Computed values

Formula & System & Method & Remark & Result \\
\hline
abstraction HfCl4(g) + GeH3(g) → HfCl3(g) + GeH3Cl(g) & - & CCSD(T)//ωB97X-D3(BJ) & the same calculation in ωB97M-V missed its lab check on activation energies; the saddle lies below the separated products; a lower saddle may exist; strong spin-orbit coupling is left out; its basis overbinds saddles with such heavy atoms, so the barrier is probably too low & enthalpy of activation at 298 K (doublet pathway, from separated reactants) 70.3 kJ/mol \\
gas-phase protolysis Rh(cod)Cp + HBr → Rh(cod)Br + CpH & cod: 1,5-cyclooctadiene & ωB97M-V//ωB97X-D3(BJ) & this method missed its lab check on activation energies; the saddle lies below the separated products & ΔH‡(298 K) relative to separated reactants on the singlet surface 60.0 kJ/mol \\
gas-phase formation of AlH2(C2H5) and C2H6 from AlH(C2H5)2 and H2 by protonolysis & - & r²SCAN-D4//ωB97X-D3(BJ) & the same calculation in ωB97M-V missed its lab check on activation energies & ΔH‡(298 K) relative to separated reactants on the singlet surface 81.0 kJ/mol \\
gas-phase ligand-exchange reaction Mo(CH2CHCH2)4 + Si2H6 → MoH(CH2CHCH2)3 + CH2CHCH2SiH2SiH3 & - & r²SCAN-D4//ωB97X-D3(BJ) & not checked against measurements; part of the path wasn't followed, so the barrier may be higher & ΔH‡(298 K) relative to separated reactants on the singlet surface 124.2 kJ/mol \\
vapor-phase oxidative addition (OA) step RhH(CO)3 + HF → RhH2F(CO)3 & - & PW6B95-D3(BJ)//ωB97X-D3(BJ) & the same calculation in ωB97M-V missed its lab check on activation energies & ΔH‡(298 K) relative to separated reactants on the singlet surface 143.4 kJ/mol \\
gas-phase ligand metathesis Ti(N(CH3)2)4 + BCl3 ⟶ Ti(N(CH3)2)3Cl + BCl2N(CH3)2 & - & r²SCAN-D4//ωB97X-D3(BJ) & not checked against measurements & ΔH‡(298 K) relative to separated reactants on the singlet surface -112.5 kJ/mol \\
gas-phase abstraction Al(CH3CH(CH3)O)(CH3)2 + H → Al(CH3CH(CH3)O)(CH2)(CH3) + H2 & - & PBE0-D3(BJ)//ωB97X-D3(BJ) & the same calculation in ωB97M-V missed its lab check on activation energies & enthalpy of activation at 298 K (doublet pathway, from separated reactants) 18.1 kJ/mol \\
gas-phase abstraction Rh(MeCp)(chd) + CH3 → Rh(cyclo[CH2CHCHCHCHCH])(MeCp) + CH4 & chd: 1,3-cyclohexadiene & ωB97M-V//ωB97X-D3(BJ) & this method missed its lab check on activation energies & enthalpy of activation at 298 K (doublet pathway, from separated reactants) 31.6 kJ/mol \\
gas-phase formation of Ti(OOH)Cl3 and CH4 from Ti(CH3)Cl3 and H2O2 by protonolysis & - & ωB97M-V//ωB97X-D3(BJ) & this method missed its lab check on activation energies & ΔH‡(298 K) relative to separated reactants on the singlet surface 34.6 kJ/mol \\
the gas-phase protolysis W(NH2)Cl4 + NH3 → W(NH2)2Cl3 + HCl & - & ωB97M-V//ωB97X-D3(BJ) & this method missed its lab check on activation energies; strong spin-orbit coupling is left out & enthalpy of activation at 298 K (doublet pathway, from separated reactants) 20.2 kJ/mol \\
reaction of Al(CH3)2Cl with Si2Cl6 to form Al(SiCl3)(CH3)Cl and SiCl3CH3 in the gas phase & - & r²SCAN-D4//ωB97X-D3(BJ) & not checked against measurements & ΔH‡(298 K) relative to separated reactants on the singlet surface 98.7 kJ/mol \\
gas-phase formation of Ti(PH2)Cl3 and HCl from TiCl4 and PH3 by protonolysis & - & CCSD(T)//ωB97X-D3(BJ) & the same calculation in ωB97M-V missed its lab check on activation energies; its basis overbinds saddles with such heavy atoms, so the barrier is probably too low & ΔH‡(298 K) relative to separated reactants on the singlet surface 157.3 kJ/mol \\
gas-phase oxidative addition IrCp + HI → IrHCpI & - & r²SCAN-D4//ωB97X-D3(BJ) & the same calculation in ωB97M-V missed its lab check on activation energies; strong spin-orbit coupling is left out & H(TS) − H(separated reactants) at 298 K on the triplet (S = 1) surface -110.7 kJ/mol \\
gas-phase protolysis Ta((CH3)3CN)(N(CH3)2)3 + (CH3)2NNH2 → Ta(CH3N(CH3)NH)((CH3)3CN)(N(CH3)2)2 + HN(CH3)2 & - & r²SCAN-D4//ωB97X-D3(BJ) & the same calculation in ωB97M-V missed its lab check on activation energies & ΔH‡(298 K) relative to separated reactants on the singlet surface 5.9 kJ/mol \\
gas-phase formation of Si(NH2)4 and CH4 from Si(CH3)(NH2)3 and NH3 by protonolysis & - & PW6B95-D3(BJ)//ωB97X-D3(BJ) & the same calculation in ωB97M-V missed its lab check on activation energies & ΔH‡(298 K) relative to separated reactants on the singlet surface 174.3 kJ/mol \\
gas-phase formation of BBr(CH3)2 and CH4 from B(CH3)3 and HBr by protonolysis & - & ωB97M-V//ωB97X-D3(BJ) & this method missed its lab check on activation energies & ΔH‡(298 K) relative to separated reactants on the singlet surface 69.9 kJ/mol \\
the gas-phase ligand exchange SiH2(OCH3)2 + BH3 → SiH3OCH3 + BH2OCH3 & - & ωB97M-V//ωB97X-D3(BJ) & not checked against measurements & ΔH‡(298 K) relative to separated reactants on the singlet surface -14.0 kJ/mol \\
gas-phase formation of Mo(CH3O)3Cl2 and HCl from Mo(CH3O)2Cl3 and CH3OH by protonolysis & - & PBE0-D3(BJ)//ωB97X-D3(BJ) & the same calculation in ωB97M-V missed its lab check on activation energies; the saddle lies below the separated products & enthalpy of activation at 298 K (doublet pathway, from separated reactants) -14.9 kJ/mol \\
vapor-phase oxidative addition (OA) step Rh(CH2CHCH2)(CO) + SiH2Cl2 → Rh(CH2CHCH2)(SiH2Cl)Cl(CO) & - & CCSD(T)//ωB97X-D3(BJ) & the same calculation in ωB97M-V missed its lab check on activation energies; part of the path wasn't followed, so the barrier may be higher; a lower saddle may exist; its basis overbinds saddles with such heavy atoms, so the barrier is probably too low & ΔH‡(298 K) relative to separated reactants on the singlet surface -58.6 kJ/mol \\
gas-phase formation of Al(C2H5)I2 and C2H6 from Al(C2H5)2I and HI by protonolysis & - & r²SCAN-D4//ωB97X-D3(BJ) & the same calculation in ωB97M-V missed its lab check on activation energies & ΔH‡(298 K) relative to separated reactants on the singlet surface -12.3 kJ/mol \\
gas-phase formation of GaH3 and C2H6 from GaH2(C2H5) and H2 by protonolysis & - & CCSD(T)//ωB97X-D3(BJ) & the same calculation in ωB97M-V missed its lab check on activation energies; its basis overbinds saddles with such heavy atoms, so the barrier is probably too low & ΔH‡(298 K) relative to separated reactants on the singlet surface 126.1 kJ/mol \\
gas-phase formation of Ti(OH)3Br and HBr from Ti(OH)2Br2 and H2O by protonolysis & - & CCSD(T)//ωB97X-D3(BJ) & the same calculation in ωB97M-V missed its lab check on activation energies; its basis overbinds saddles with such heavy atoms, so the barrier is probably too low & ΔH‡(298 K) relative to separated reactants on the singlet surface 25.9 kJ/mol \\
gas-phase protolysis Ru(dmpd)2 + N2H4 → Ru(NH2NH)(dmpd) + Hdmpd & Hdmpd: 2,4-dimethyl-1,3-pentadiene, dmpd: 2,4-dimethylpentadienyl & r²SCAN-D4//ωB97X-D3(BJ) & the same calculation in ωB97M-V missed its lab check on activation energies; the saddle lies below the separated products & ΔH‡(298 K) relative to separated reactants on the singlet surface 23.2 kJ/mol \\
gas-phase formation of SiH(CH3)(OH)2 and CH4 from SiH(CH3)2(OH) and H2O by protonolysis & - & CCSD(T)//ωB97X-D3(BJ) & the same calculation in ωB97M-V missed its lab check on activation energies & ΔH‡(298 K) relative to separated reactants on the singlet surface 171.0 kJ/mol \\